Q: What does PBEsol ΔSCF on HSE06 geometries give for a Hf atom (bonded to 5 O at 1.99 to 2.29 Å and 1 Si at 3.15 Å; 3.2 Å from the defect's centre; 2.3 Å into the amorphous HfO2 from the interface) at a Si dangling bond (backed by three Si) (charge -1; 0.3 Å into the Si from the interface) in a stack of HfO$_{2}$/Si(001) (remark: atoms' shifts narrowly missed their lab check; one small model of the interface; the frozen core made Hf's shifts 21% too large in test molecules)?
A: The core-level Hf 4f binding-energy shift (relative to the mean line inside the amorphous HfO2 without the defect) is -0.08 eV, the initial-state part of the Hf 4f shift (relative to the mean line inside the amorphous HfO2 without the defect) is 0.28 eV and the final-state (screening) part of the Hf 4f shift (relative to the mean line inside the amorphous HfO2 without the defect) is -0.36 eV.

Q: What does r2SCAN ΔSCF give for Ba on Hf's site next to C on O's site in monoclinic HfO2 (P21/c) (charge +2, on the O site with 3 Hf at 2.04 to 2.14 Å, atom: Hf with 6 O at 2.06 to 2.22 Å and 1 C at 2.39 Å, 2.3 Å from the defect) (remark: such values missed their lab check, which had only other elements; the frozen core may make Hf's shifts 10 to 20% too large)?
A: The core-level Hf 4f binding-energy shift (relative to the perfect crystal) is 0.42 eV, the initial-state part of the Hf 4f shift (relative to the perfect crystal) is 0.49 eV and the final-state (screening) part of the Hf 4f shift (relative to the perfect crystal) is -0.07 eV.

Task: estimate the r2SCAN ΔSCF on HSE06 geometries result for a Hf atom (bonded to 5 O at 1.98 to 2.34 Å and 1 H at 1.99 Å; bonded to the added H; 1.3 Å into the orthorhombic Hf0.5Zr0.5O2 from the interface) at an O vacancy with added 2 H (charge -2; 0.1 Å into the amorphous SiO2 from the interface) in a stack of orthorhombic Hf0.5Zr0.5O2(100) on amorphous SiO2 (remark: atoms' shifts narrowly missed their lab check; one small model of the interface; the alloy is an ordered stand-in; the frozen core made Hf's shifts 21% too large in test molecules).
Answer: core-level Hf 4f binding-energy shift (relative to the same atom without the defect) -1.20 eV

Q: What does PBEsol ΔSCF on HSE06 geometries give for a Hf atom (bonded to 7 O at 2.03 to 2.30 Å; bonded to the added O; 3.2 Å into the amorphous HfO2 from the interface) at interstitial O (charge -2; 2.7 Å into the amorphous HfO2 from the interface) in a stack of amorphous HfO2 on amorphous In3GaZn2O8 (remark: atoms' shifts narrowly missed their lab check; one small model of the interface; includes a wider rearrangement of the stack; atoms move off their sites; the frozen core made Hf's shifts 21% too large in test molecules)?
A: The core-level Hf 4f binding-energy shift (relative to the same atom without the defect) is -0.60 eV, the initial-state part of the Hf 4f shift (relative to the same atom without the defect) is -0.66 eV and the final-state (screening) part of the Hf 4f shift (relative to the same atom without the defect) is 0.06 eV.

Task: estimate the PBEsol ΔSCF on HSE06 geometries result for a Hf atom (bonded to 5 O at 2.04 to 2.40 Å and 1 N at 2.04 Å; bonded to the added N; 2.4 Å into the amorphous HfO2 from the interface) at an O vacancy with added N (charge -1; 1.0 Å into the amorphous HfO2 from the interface) in a stack of all-amorphous HfO$_{2}$-on-InGa$_{3}$Zn$_{2}$O$_{8}$ stack (remark: atoms' shifts narrowly missed their lab check; one small model of the interface; the frozen core made Hf's shifts 21% too large in test molecules).
Answer: core-level Hf 4f binding-energy shift (relative to the same atom without the defect) -0.69 eV, initial-state part of the Hf 4f shift (relative to the same atom without the defect) -0.61 eV and final-state (screening) part of the Hf 4f shift (relative to the same atom without the defect) -0.08 eV

Q: What does HSE06 ΔSCF give for a Hf atom (bonded to 6 O at 1.96 to 2.26 Å; 3.0 Å from the defect's centre; 3.0 Å into the amorphous HfO2 from the interface) at an O vacancy with added 2 H (charge +4; 1.8 Å into the amorphous HfO2 from the interface) in a stack of amorphous HfO2 on amorphous InGaZn4O7 (remark: atoms' shifts narrowly missed their lab check; one small model of the interface; includes a wider rearrangement of the stack; the passivant doesn't stay bonded at the defect; the frozen core made Hf's shifts 21% too large in test molecules)?
A: The core-level Hf 4f binding-energy shift (relative to the mean line inside the amorphous HfO2 without the defect) is 0.79 eV.

Task: estimate the HSE06 ΔSCF result for a Hf atom (bonded to 7 O at 1.99 to 2.38 Å; 1.9 Å from the defect's centre; 5.1 Å into the amorphous HfO2 from the SiO2/HfO2 interface nearest the channel's lower face) at an O vacancy (charge +2; 4.8 Å into the amorphous HfO2 from the SiO2/HfO2 interface nearest the channel's upper face) in a stack of HfO$_{2}$/SiO$_{2}$ (IL)/Si(110) (remark: atoms' shifts narrowly missed their lab check; one small model of the interface; includes a wider rearrangement of the stack; a final state kept from drawing electrons into an empty level; the frozen core made Hf's shifts 21% too large in test molecules).
Answer: core-level Hf 4f binding-energy shift (relative to the mean line inside the amorphous HfO2 without the defect) 0.67 eV

Q: What does PBEsol ΔSCF on HSE06 geometries give for a Hf atom (bonded to 6 O at 1.97 to 2.20 Å; 4.9 Å into the amorphous HfO2 from the SiO2/HfO2 interface nearest the channel's upper face) in a stack of HfO2/SiO2 on Si0.75Ge0.25(001) strained to Si (remark: atoms' shifts narrowly missed their lab check; one small model of the interface; the alloy is an ordered stand-in; a final state kept from drawing electrons into an empty level; the frozen core made Hf's shifts 21% too large in test molecules)?
A: The core-level Hf 4f binding-energy shift (relative to the mean line inside the amorphous HfO2) is 0.05 eV, the initial-state part of the Hf 4f shift (relative to the mean line inside the amorphous HfO2) is 0.06 eV and the final-state (screening) part of the Hf 4f shift (relative to the mean line inside the amorphous HfO2) is -0.01 eV.